Formula	Symmetry	Case	Method	Result
WVS2Se2	P3m1	P substituting for S (next to 3 W), 1 in 8	rev-vdW-DF2	density of states within about 0.4 eV of the Fermi energy 0.435 states/eV per atom; spin polarisation of the electronic states near the Fermi level -13.84 %; cell spin magnetic moment 2.959 Bohr magnetons; largest on-site spin moment 0.705 Bohr magnetons
orthorhombic ZrTi₂TaSi₈	Pmm2	point defect Sb_Si (site 4 of 8), 12.5% Sb-doped	DFT-r2SCAN	density of states within about 0.4 eV of the Fermi energy 0.441 states/eV per atom